ωB97M-V/SMD//B3LYP-D4 gives intermediate, Ti-N cleavage in TiF3-NH2 by HCl (aq), oxidized Ti-nitride surface cluster model (3 further explicit waters, etchant at 1 mol/L, its parts already together, a path on which the metal first binds the new group; at this point: with the bond whole and a new group other than water on the metal) a Ti-N Wiberg bond order (bond to the leaving group) of 0.37, an intrinsic atomic orbital charge on the central Ti of 1.52 e and an intrinsic atomic orbital charge on the leaving N of -0.77 e.